Calculated properties

Crystal  Space group  Method  Result
orthorhombic Ca3Cu6P5  Pmmn  DFT-r2SCAN  formation energy per atom -0.67 eV/atom
tetragonal Sc4HfRu  P4/mmm  DFT-r2SCAN  reflectivity at 450 nm 46 %; reflectivity at 550 nm 44 %; reflectivity at 633 nm 51 %; reflectivity at 650 nm 52 %
monoclinic Cs2Sc2PaSe6  C2/m  r²SCAN+rVV10  B_0 34 GPa
monoclinic Ca2Ni2Al  C2/c  DFT-r2SCAN  imaginary dielectric function ε_2 (interband only) at 3 eV 9.4; imaginary dielectric function ε_2 (interband only) at 5 eV 3.0